| Compound | Case | Method | Remark | Average O adsorption energy referenced to gaseous H₂O less H₂, negative if exothermic [eV] |
|---|---|---|---|---|
| atomic O overlayer on Ru(101̄0) | 4.3 O atoms/nm² | RPBE on rescaled rev-vdW-DF2 geometries | the same calculation in rev-vdW-DF2 missed its lab check on pure metals | -0.04 |